First-principles data

magnesium zinc oxide MgZnO2 (P3m1) / MACE-MPA-0 (machine-learned potential) / bulk modulus: 126 GPa
Mg2HgTe3 (I-4m2) / PET-OMat-S (machine-learned potential) / bulk modulus: 34 GPa